Computed values

HSE gives the Mg_Si-B_Si associate in 4H-carborundum (P6_3mc, No. 186) (4H polytype, charge +1, spin 1, on the quasi-cubic site of Si and the quasi-cubic site of Si, about C1 symmetry, nucleus: Si with 4 C at 1.87 to 1.90 Å, 1.87 Å from the atom with the most spin) (remark: the isotropic part lacks core polarization) a ²⁹Si principal hyperfine coupling constant (smallest in magnitude) of 9.86 MHz, an intermediate-magnitude principal value of the ²⁹Si hyperfine tensor of 11.8 MHz and a silicon-29 hyperfine interaction along the principal axis of strongest coupling of 12.0 MHz.

HSE predicts that Te on Si's site next to interstitial F in diamond cubic Si (Fd-3m) (charge 0, spin 1/2, about C3v symmetry, nucleus: Si with 4 Si at 2.36 Å, 4.49 Å from the atom with the most spin, mean of 3 alike) (remark: the cell is far too small for this state; sensitive to the k-mesh; the isotropic part lacks core polarization) has a ²⁹Si principal hyperfine coupling constant (smallest in magnitude) of -24.0 MHz, an intermediate-magnitude principal value of the ²⁹Si hyperfine tensor of -24.1 MHz and a silicon-29 hyperfine interaction along the principal axis of strongest coupling of -24.1 MHz.